DFT results

crystal & system & method & remark & ΔEB(Si 2p) relative to the mean EB inside the 4H-SiC without the defect [eV] \\
\hline
SiO2 film on (11-20)-oriented 4H-SiC & Si atom (bonded to 3 C at 1.88 Å and 1 Si at 2.15 Å; bonded to the added Si; 6.8 Å into the 4H-SiC from the interface) at Si on C's site (charge 0; 6.8 Å into the 4H-SiC from the interface) in a stack & HSE06 ΔSCF & atoms' shifts narrowly missed their lab check; one small model of the interface; the frozen core made Si's shifts 12% too large in test molecules & -0.69 \\